DFT results

At the HSE06 level, a TaNb$_{2}$VO$_{8}$(010) slab (space group Imm2) (d$_{slab}$ = 6.8 Å) (remark: not the ground state; doubtful) shows an electron affinity of 3.7 eV.

According to PBEsol, an antimony dopant on a sulfur site (SbS) (site 3 of 7) in a sheet of W$_{5}$S$_{7}$Se$_{3}$ (1 out of 14) has an electron affinity of 5.2 eV.

At the HSE06 level, a Cu$_{2}$Ca$_{2}$PAs(11$\bar{2}$0) slab (space group P$\bar{6}$m2) (d$_{slab}$ = 8.1 Å) shows an electron affinity of 2.7 eV.

According to HLE17, a SnCu$_{2}$S$_{2}$Se(110) slab (space group Cmc2$_{1}$) (d$_{slab}$ = 5.8 Å) has an electron affinity of 5.5 eV.

At the HSE06 level, the (11-20) surface of CsAgSnCl6 (space group P312) (13.6 Å film) shows an electron affinity of 4.4 eV.

At the HSE06+D3 level, a nanosheet of Po$_{2}$Bi$_{2}$S (space group R$\bar{3}$m) (number of layers: 1) shows an electron affinity of 4.2 eV.

At the rVV10 level, a nanosheet of GaSBr (space group Pmn2$_{1}$) (number of layers: 1) shows an electron affinity of 4.7 eV.

According to PBEsol, the (010) surface of K2CaSn2S4 (space group C2/m) (6.0 Å film) has an electron affinity of 2.3 eV.

At the WC level, a Pb$_{5}$SSe$_{4}$(100) slab (space group I4/m) (d$_{slab}$ = 9.6 Å) shows an electron affinity of 3.6 eV.

According to r2SCAN, an YHOS(010) slab (space group P2$_{1}$/m) (d$_{slab}$ = 3.9 Å) has an electron affinity of 1.8 eV.

At the HSE06 level, a Mg$_{2}$STe(11$\bar{2}$0) slab (space group R3m) (d$_{slab}$ = 12.8 Å) shows an electron affinity of 3.1 eV.

At the HISS level, the (010) surface of Na2CN2 (space group C2/m) (14.8 Å film) shows an electron affinity of 1.0 eV.